* WGe2 (I4/mmm, no. 139), (100)-oriented surface, t_film = 8.3 Å: r2SCAN calculated band-gap energy 0.00 eV
* wurtzite MgTe (P63mc, no. 186): HSE06@PBE calculated band-gap energy 3.28 eV [lab value: band gap = 3.49 eV (β, wurtzite, direct)]